DFT results

Q: What does PBEsol+SOC give for rocksalt RbF (space group Fm3̄m, cubic) (under uniaxial strain of +1% in the [110] direction)?
A: The calculated energy band gap is 5.60 eV.
In experiments on unstrained RbF (Fm-3m), the band gap is 10.4 eV.

Q: What does PBEsol give for TlCuO₂ (space group P6₃/mmc, hexagonal)?
A: The calculated energy band gap is 0.00 eV.

Q: What does SCAN+rVV10 give for Cs₂PbO₂ (space group P1̄, triclinic)?
A: The calculated energy band gap is 1.98 eV.

Q: What does HSE06 give for B2 VRu (space group Pm-3m) (+2.4% uniaxial strain along [111], other dimensions held)?
A: The calculated energy band gap is 0.00 eV.
Measurements on unstrained VRu (CsCl type, Pm-3m) find a band gap of 0 eV (a metal, no gap).

Q: What does HSE06 give for TeSe2 (space group P41212)?
A: The calculated energy band gap is 1.19 eV.

Q: What does HSE06 give for NaLiRaSnSe₄ (space group I4̄, tetragonal) (under biaxial strain of -0.8% in the (001) plane)?
A: The calculated energy band gap is 3.00 eV.

Task: estimate the PBEsol+DMFT result for Co₅PtAl₆ (space group Cmmm, orthorhombic).
Answer: calculated energy band gap 0.00 eV

Task: estimate the GW (G₀W₀@HSE06) result for TiSn3S7Se (space group R3m) (+2% uniaxial strain along [0001]) (remark: doubtful: the k-points may have missed a band edge, or a crossing of bands).
Answer: calculated energy band gap 1.59 eV

Q: What does r²SCAN0 give for Zn₂GeSiP₄ (space group I4̄, tetragonal)?
A: The calculated energy band gap is 2.71 eV.

Task: estimate the SCAN result for ZrNbSi₂Bi₂ (space group P4mm, tetragonal) (uniaxial strain ∥ [001]: +2.4%, transverse dimensions constant).
Answer: calculated energy band gap 0.00 eV

Task: estimate the TASK result for Mg₂Hg₃SeSTe₃ (space group C222₁, orthorhombic).
Answer: calculated energy band gap 1.09 eV

Task: estimate the DD-RSH-CAM result for VAsO₅ (space group P4/nmm, tetragonal) (with the lattice vectors of VPO₅).
Answer: calculated energy band gap 5.24 eV

Task: estimate the TM result for NiCuAl2 (space group P4/mmm).
Answer: calculated energy band gap 0.00 eV

Task: estimate the HSE06 result for In₃Al₃N₂As₄ (space group P3m1, trigonal).
Answer: calculated energy band gap 0.00 eV

Task: estimate the HSE06 result for WO3 (space group Pm-3m) (+3% shear strain between [110] and [001]).
Answer: calculated energy band gap 1.68 eV
Measurements on unstrained WO3 (P21/c) find a band gap of 2.6 eV (bulk).

Q: What does LDA give for Mg₃HgZnS₅ (space group R3m, rhombohedral) (under biaxial strain of +1.5% in the (112̄0) plane)?
A: The calculated energy band gap is 1.09 eV.